DFT results

- GeSi (No. 216), Ge recoil, 4-fold coordinated by Si, 144 atoms in the cell, 0 K, knock-on direction ≈3° from [100] and 52° from an outward bond vector, Si atom 4.2 Å ahead and 1.8 Å off that line, one run with recoil energy 17.2 eV: r²SCAN molecular dynamics number of surviving Ge vacancies 0.00, number of surviving Si vacancies 1, number of surviving interstitials, off-site atoms and antisites 2, like-atom replacement count 1, final PKA displacement 5.4 Å